r2SCAN meta-GGA run on ZnWN2 (0001) in P63/mmc (remark: may be polar) finished: γ_surf = 1.86 J/m^2
r2SCAN+rVV10 run on TiCoZnSb2 in I4/mmm finished: magnetic moment = 0.00 μB/atom